Computed values

GaAs/MgS on MgS(110); HSE06+SOC; ΔEv (first layer relative to the second layer): 2.69 eV; computed bandgap of the first layer: 1.31 eV; computed bandgap of the second layer: 4.54 eV
cubic AlAs(110) covered by cubic SmRh(110); r2SCAN+rVV10 (remark: this method failed a lab check: work of separation); W_sep: 1.88 J/m2
Pd3Be on an amorphous SiO2 substrate; r2SCAN with HSE06 band edges (remark: a learned potential made the glass; doubtful); p-type Schottky barrier height: 4.64 eV
Bi(0001) on Al-ended Ta2AlC(0001) (211 MAX structure); r2SCAN+rVV10; W_sep: 1.12 J/m2; min(W_sep, 2γ_metal): 0.622 J/m2; contact angle (CA): 0 deg; separation between the metal and substrate slabs: 2.42 Å